Ti₃ZnN₂ (P6₃/mmc), dilute limit of P doping
functional: r²SCAN
E_sol(P_N): 0.14 eV
ΔH_sol(P on N site) at saturation: 2.67 eV
misfit volume of substitutional phosphorus on the nitrogen sublattice: 10.6 Å^3

Ti₅MgN₆ (C2/m), dilute limit of P doping
functional: r²SCAN
E_sol(P_N): 1.91 eV
ΔH_sol(P on N site) at saturation: 3.36 eV
misfit volume of substitutional phosphorus on the nitrogen sublattice: 12.2 Å^3